Formula; Symmetry; Functional; Remark; Magnetization M [μ_B/atom]
GaSb2Ti5; I4/mcm; r2SCAN; -; 0.0
AgF6MoNa; P-31c; r²SCAN+U; the magnetic order is undecided; 0.2
Cl6SnTl2; Fm-3m; r²SCAN+rVV10; -; 0.0
AsBe4Co5; R-3m; r2SCAN; -; 0.0
In3Pd5Tm; P3m1; PBE; 4f moments left out; 0.0
CFe8Zn; C2/m; r2SCAN; -; 2.0
Y3Pt2AgIn3; P-62m; r2SCAN; -; 0.0
PdS2; P-3m1; vdW-DF-cx; -; 0.0
GeMn2Pd; P4/mmm; r2SCAN; -; 0.0
Ni2Sb3Te; P21; r2SCAN; -; 0.0
RbLuF4; R-3m; r2SCAN; -; 0.0
H2InRb; Cmcm; r2SCAN; -; 0.0
Cs4Np2O9Rb2; Cmmm; r2SCAN; -; 0.0
BrLaO; P4/nmm; PBE; -; 0.0
B2Be2CaO6; R-3; r²SCAN+rVV10; -; 0.0
MoS2Cl3; P-1; PBE; -; 0.0